Computed values

diffusion of the Ni self-interstitial in bulk fluorite NiSi2 was studied in PBEsol (remark: not checked against measurements; a path might leave an antisite behind), where its migration barrier equals 1.60 eV. Within DD-PBE0 on HSE06 geometries, C substituting for O (C_{O}) in HZO (HfZrO4) in Pc, no. 7 (polar orthorhombic polymorph, (001) planes occupied alternately by hafnium and zirconium, net charge +1, electron spin 1/2, at the oxygen position averaging 2.19 Å from 2 Hf and 2 Zr, symmetry close to C1) (remark: this charge is never the stable one) is found to have a net spin on all the C atoms of 0.64 electrons, a net spin on all the Hf atoms of 0.10 electrons, a net spin on all the O atoms of 0.26 electrons and a net spin on all the Zr atoms of 0.00 electrons. Within TASK on r2SCAN geometries, GaAs (F-43m) with Cd replacing 3.12% of the Ga atoms (6.9×10²⁰ cm⁻³) (neutral dopants arranged periodically, fixed undoped r2SCAN cell, without spin-orbit interaction) (remark: not checked against measurements) is found to have a computed band gap of the undoped host of 1.550 eV. The reaction Hf(NMe2)4 → Hf(NMe2)3* + NMe2* (Hf(NMe2)4 = tetrakis(dimethylamido)hafnium) at a full inhibitor layer of pyridine (bound by pyridine → C5H4N* + ½ H2; 4.7 per nm²) on clean W(110) (lateral cell area: 1.48 nm²) was studied in r2SCAN+rVV10 (remark: not checked against measurements; a higher saddle may lie on the way; an unconfirmed saddle; the inhibitors move aside, over an unknown barrier), where its transition-state energy (relative to the separated reactants) equals 2.40 eV, its activation barrier (from the adsorbed state) equals 3.09 eV and its shift of the transition-state energy by the inhibitor (inhibited less uninhibited surface, each at its best site) equals 5.98 eV. Within ωB97X-D3(BJ), the gas-phase abstraction Ni(tmeda)Cl2 + OH → Ni(CH3N(CH3)CH2CHN(CH3)CH3)Cl2 + H2O (tmeda: tetramethylethylenediamine) (remark: spin-contaminated) is found to have an activation entropy at 298 K and 1 bar (from separated reactants, doublet path) of -156.8 J/(mol K) and a zero-point contribution to the activation enthalpy (from separated reactants, doublet path) of -1.5 kJ/mol. Within rev-vdW-DF2, Cl/HfN(100) adlayer system with atomic Cl on the mixed Hf/N termination (simulation cell of 1.03 nm² in the surface plane) (remark: the program warned about an electronic state) is found to have a work function (1.0 per nm²) of 3.58 eV, a mean Bader charge per adsorbate (1.0 per nm²) of -0.73 e, a work function (1.9 per nm²) of 4.29 eV, a mean Bader charge per adsorbate (1.9 per nm²) of -0.71 e, a work function (3.9 per nm²) of 5.19 eV and a mean Bader charge per adsorbate (3.9 per nm²) of -0.64 e. Bis(tert-butylimido)bis(dimethylamido)molybdenum adsorbed on a full inhibitor layer of butanethiol (bound by BuSH → C4H9S* + ½ H2; 5.6 per nm²), less one molecule per cell, on bare TiN(100) (1.78 nm² cell, gas at 10 Pa) was studied in transition-state theory on rev-vdW-DF2//r2SCAN+rVV10 (remark: not checked against measurements; its electronic state is in doubt; the reference layer relaxed to a lower form; with estimated vibrations), where its log10 of the equilibrium fractional coverage by the intact molecule, ignoring reactions (250 °C) equals -10.7. Within RPBE, cobalt disilicide (CoSi2) in Fm-3m, no. 225 (C1 (fluorite) structure, hydrostatic pressure held at 8 GPa, pulled along [100] with the remaining stresses relaxed to that hydrostatic state, stress and strain zeroed after pressurization) (remark: past the first instability in r2SCAN) is found to have a true tensile stress (at 60% tensile strain) of 43.1 GPa, a true tensile stress (at 62.5% tensile strain) of 43.1 GPa, a true tensile stress (at 65% tensile strain) of 43.0 GPa, a true tensile stress (at 67.5% tensile strain) of 42.9 GPa and a true tensile stress (at 70% tensile strain) of 42.6 GPa. Ni3Sn2 in Pnma (r2SCAN structure, axes b < a < c) was studied in LAK, where its product ρλ of resistivity and mean free path (constant mean free path, along a) equals 10.3 ×10⁻¹⁶ Ω m², its product ρλ of resistivity and mean free path (constant mean free path, along b) equals 16.8 ×10⁻¹⁶ Ω m², its product ρλ of resistivity and mean free path (constant mean free path, along c) equals 20.2 ×10⁻¹⁶ Ω m² and its product ρλ of resistivity and mean free path (constant mean free path, from the conductivity's mean over directions) equals 14.6 ×10⁻¹⁶ Ω m². An H atom (neighbours Zn at 1.65 Å (which has 3 O), Zn at 1.73 Å (3 O); nearest O at 2.50 and 2.78 Å) at an O vacancy holding one H (charge 0; as H on metal; the missing O was bonded to 1 Ga and 3 Zn; nearest metals Zn at 1.7 Å, Zn at 2.0 Å, Ga at 2.2 Å, Zn at 2.3 Å and Ga at 3.3 Å) in amorphous Ga-Zn-O with Ga:Zn = 1:1 was studied in r2SCAN (remark: a learned potential made the glass; this form is never the stable one in HSE06), where its net s spin on the atom (in its PAW sphere) equals 0.002 electrons. Within r2SCAN, a Ga atom (bonded to 4 O at 1.82 to 1.87 Å) in amorphous InGaZnO4 (cooled at 3 K/ps) (defect-free, quenched sample 8) (remark: such values missed their lab check; a learned potential made the glass; the sign means little, as η is near 1) is found to have a quadrupole coupling C_Q of ⁷¹Ga of -13.6 MHz and a field-gradient asymmetry η of 0.93. Within HSE06 on r2SCAN geometries, an In atom (bonded to 6 O; to 5 O without the defect; 2.59 Å from the defect) at an O vacancy (charge +2; the missing O was bonded to 2 In and 2 Zn; nearest metals Zn at 2.3 Å, In at 2.4 Å, Zn at 2.5 Å, In at 2.6 Å and Zn at 3.0 Å) in a-InGaZnO (In:Ga:Zn = 5:1:6) (remark: such values missed their lab check, which had only other elements; a learned potential made the glass; the sign means little, as η is near 1) is found to have a quadrupole coupling C_Q of ¹¹⁵In of 264 MHz. Y interstitial in a-Si3N4 (for q = 0, averaged over cells with only the lowest-energy site of each counted) was studied in r2SCAN+rVV10 on r2SCAN geometries (remark: not checked against measurements; a learned potential made the glass; the guest binds to a flaw of the glass in some cells; an electronic state is unsure; charge or spin leaves the guest in some cells), where its solution energy (against bulk Y) equals -1.46 eV and its solution energy (against a free Y atom) equals -5.80 eV. Within PBEsol, interstitial B at the Σ3 (112)[1-10] symmetric tilt grain boundary in L12 Al3Sc (one impurity atom per 1.64 nm²) (remark: not checked against measurements; the cut leaves faces that lie above the crystal's plain ones) is found to have a Rice-Wang change in the work of separation per solute atom (negative if embrittling) (solute left where the cleavage finds it) of 0.33 eV. gaseous SiMeBr (name: bromo(methyl)silicon) was studied in B2GP-PLYP-D3(BJ)//ωB97X-D3(BJ) (remark: not checked against measurements), where its vertical ionization energy equals 8.78 eV, its adiabatic ionization energy equals 8.36 eV, its vertical electron affinity equals 0.76 eV, its adiabatic electron affinity equals 0.96 eV and its anion vertical detachment energy equals 1.12 eV. Within HISS, a silicon vacancy close to the Si(110)/SiO2 interface (2.9 Å into Si from interface 1, 4-fold Si-coordinated site) (remark: one site in one model; a nearby site is lower; a lower state of another sort isn't counted; the same calculation in HSE06 missed its lab check) is found to have an effective correlation energy U (charge 0) of 0.78 eV and an effective correlation energy U (charge -1) of 0.49 eV.